AlTi3C (Pm-3m, No. 221), neutral C vacancy (V_C), 35 atoms per supercell, pure elements as reference / PET-OMAD-S (machine-learned potential) / ΔEf: 2.37 eV
WGeSi (C2/m), (001) surface, 18.3 Å film / PBE / average nearest-neighbor distance: 2.619 Å / film thickness measured between the outermost atomic centers: 17.20 Å / minimum distance between any two atoms: 2.545 Å
Sr (Im-3m), (110) surface, 16.5 Å film / LDA (remark: doubtful: it includes the strain energy of another functional's geometry) / specific surface energy: 0.42 J/m²
Co2ZrSi2 (I4/mmm), (100) surface, 7.4 Å film / revPBE / specific surface energy: 2.56 J/m²